Simulation summary

Mg2PbO4 (space group C2/m, monoclinic) / CAM-B3LYP / calculated band gap Eg 5.67 eV